Simulation summary

| Formula | System | Functional | Remark | Result |
|---|---|---|---|---|
| α-cristobalite SiO₂(101) surface with 4.9 single silanol groups per nm² | band of the Si-H stretch of SiH3 bonded to O (the higher in wavenumber of 2 such; 2 modes per cell) at the reacting site before the step O-SiH3* + H2O → O-SiH2(OH)* + H2 (earlier: SiH3(NiPr2) binds at O-H and loses NiPr2 as HNiPr2), 1.6 nm² cell | r2SCAN+rVV10 | such values missed their lab check in r2SCAN+rVV10 | intensity-weighted harmonic frequency ΣI_iω_i/ΣI_i 2242 cm-1; band position with Morse anharmonic correction 2166 cm-1; harmonic vibrational frequency upon H-to-D isotopic substitution 1615 cm-1 |
| Si | (C_Si + Hᵢ) complex, charge -1, C3v symmetry, local vibrational mode: the 2nd highest of 4, a bend or wag of H across its bond to C, 2-fold degenerate | RPBE at r2SCAN's lattice | - | ω_harm (64-site cell, 1 k-point) 964 cm-1 |